Formula	Symmetry	Case	Theory	Remark	Result
Sc4N2Te3	Pnma	Cl substituting for Te (4-fold site), 1 in 12	WC	doubtful	total magnetic moment per cell 0.325 μ_B; highest spin moment of any atom 0.067 μ_B
Mg2Zn4S5Te	P3	In substituting for Mg (4-fold site), 1 in 6	PBEsol+U	-	total magnetic moment per cell 0.925 μ_B; highest spin moment of any atom 0.242 μ_B
monoclinic LaTaO<sub>4</sub>	P2<sub>1</sub>/c	Cd-on-La substitution, 1 in 4	optPBE-vdW	-	total magnetic moment per cell 0.999 μ_B; highest spin moment of any atom 0.137 μ_B
Cs3ZnH5	I4/mcm	Au substituting for Zn, 1 in 4	DFT (PBEsol)	doubtful: the moment doesn't fit the electron count, so bands are partly filled on this k-mesh	total magnetic moment per cell 0.889 μ_B; highest spin moment of any atom 0.142 μ_B
CsPS<sub>3</sub>	Immm	As-on-S substitution (5-fold site), 1 in 18	DFT (PBEsol)	-	total magnetic moment per cell 1 μ_B; highest spin moment of any atom 0.308 μ_B
cubic BaZrO3	Pm-3m	As substituting for O, 1 in 24	WC	-	total magnetic moment per cell 1 μ_B; highest spin moment of any atom 0.308 μ_B
LaAlTa2O8	Cm	F substituting for O (site 4 of 8), 12.5% F	AM05	doubtful	total magnetic moment per cell 0.307 μ_B; highest spin moment of any atom 0.045 μ_B
wolframite-type GaTaO<sub>4</sub>	-	Ag-on-Ga substitution, 1 in 4	DFT (r2SCAN)	-	total magnetic moment per cell 2 μ_B; highest spin moment of any atom 0.821 μ_B
W<sub>3</sub>MoSe<sub>4</sub>Te<sub>4</sub>	P-6m2	neutral Se-on-Mo antisite defect, 48-atom cell	rVV10	doubtful	total magnetic moment per cell 0.118 μ_B; highest spin moment of any atom 0.065 μ_B
MgZrNb<sub>2</sub>O<sub>8</sub>	C2	neutral Mg-on-Nb antisite defect (site 1 of 2), 24-atom cell	r²SCAN+rVV10	-	total magnetic moment per cell 3 μ_B; highest spin moment of any atom 0.707 μ_B
delafossite AgAlO<sub>2</sub>	R-3m	Ni-on-Al substitution, 25% Ni	DFT (r2SCAN)	-	total magnetic moment per cell 1 μ_B; highest spin moment of any atom 1.023 μ_B
CaSnO3	R-3	Ir substituting for Sn, 1 in 8	DFT-LDA	-	total magnetic moment per cell 1 μ_B; highest spin moment of any atom 0.600 μ_B
MgTl<sub>2</sub>ZnF<sub>6</sub>	Fm-3m	Au-on-Zn substitution, 1 in 4	DFT-LDA	-	total magnetic moment per cell 0.997 μ_B; highest spin moment of any atom 0.652 μ_B
Ca<sub>2</sub>Nb<sub>2</sub>O<sub>7</sub>	Fd-3m	Fe-on-Nb substitution, 1 in 8	DFT (PBEsol)	-	total magnetic moment per cell 3 μ_B; highest spin moment of any atom 2.094 μ_B
ScSi<sub>2</sub>NbO<sub>8</sub>	I-4	Ga-on-Si substitution (site 2 of 2), 1 in 4	DFT (r2SCAN)	-	total magnetic moment per cell 1 μ_B; highest spin moment of any atom 0.108 μ_B
BaBi2Al2O7	R32	Cd substituting for Al, 25% Cd	vdW-DF2	-	total magnetic moment per cell 1 μ_B; highest spin moment of any atom 0.342 μ_B
chalcopyrite ZnSnAs<sub>2</sub>	-	Mo-on-Sn substitution, 1 in 8	r²SCAN+rVV10	-	total magnetic moment per cell 2 μ_B; highest spin moment of any atom 1.432 μ_B
PbCo2F6	P-31m	neutral O interstitial, 27-atom cell	WC	-	total magnetic moment per cell 20 μ_B; highest spin moment of any atom 2.862 μ_B
ScNi2AsO6	R3	Ti substituting for Sc, 1 in 4	PBEsol+SOC	doubtful	total magnetic moment per cell 0.204 μ_B; highest spin moment of any atom 1.374 μ_B; maximum absolute site-resolved orbital moment m<sub>orb</sub> 0.123 μ_B
Ga<sub>4</sub>Al<sub>2</sub>As<sub>3</sub>Sb<sub>3</sub>	P3m1	neutral vacancy on the Al sublattice (next to 3 As and 1 Sb), 36-atom cell	DFT (PBEsol)	doubtful: the moment doesn't fit the electron count, so bands are partly filled on this k-mesh	total magnetic moment per cell 0.554 μ_B; highest spin moment of any atom 0.059 μ_B
CuGaCl2I2	P1	neutral Ga vacancy, 36-atom cell	r²SCAN+rVV10	-	total magnetic moment per cell 1 μ_B; highest spin moment of any atom 0.300 μ_B
LaHCl<sub>2</sub>	P6<sub>3</sub>/mmc	neutral vacancy on the La sublattice, 32-atom cell	r²SCAN+D3(BJ)	-	total magnetic moment per cell 1 μ_B
CaOCl	-	neutral Cl vacancy in a sheet, 24-atom cell	r²SCAN+D3(BJ)-ATM	-	total magnetic moment per cell 1 μ_B; highest spin moment of any atom 0.496 μ_B
MgCd<sub>3</sub>HgTe<sub>5</sub>	R3m	Bi-on-Te substitution (next to 3 Cd and 1 Mg), 1 in 20	DFT (r2SCAN)	doubtful: the moment doesn't fit the electron count, so bands are partly filled on this k-mesh	total magnetic moment per cell 0.778 μ_B; highest spin moment of any atom 0.232 μ_B